Simulation summary

Rh2 Sn3 (P6₃/mmc) by PET-MAD-S 1.6 (machine-learned potential) -> Voigt–Reuss–Hill shear modulus 40.10 GPa, E_VRH 107.4 GPa, single-crystal elastic constant C11 148.1 GPa, single-crystal elastic constant C12 94.03 GPa, single-crystal elastic constant C13 88.44 GPa, single-crystal elastic constant C33 163.7 GPa
Ag2 Se1 Sr1 Te1 (P3m1), neutral Se on the Ag site (Se_Ag) (next to 3 Ag, 3 Se and 1 Te), 30 atoms/cell by PBEsol -> calculated widest gap in the density of states around EF 0.564 eV, calculated ε(lowest unoccupied) − ε(highest occupied) 0.000 eV
monoclinic Cu2SiS3 (Cc), In substituting for Si, 1 in 6 by r2SCAN -> substitution energy E_sub 0.25 eV
Bi1 Sc4 Te3 (I4/mmm) by r2SCAN -> average volume per atom 26.0 A^3/atom